When Y₂ScInO (P4/mmm) is calculated with HSE06 hybrid DFT, the density of states within about 0.2 eV of the Fermi energy is 0.600 states/eV per atom.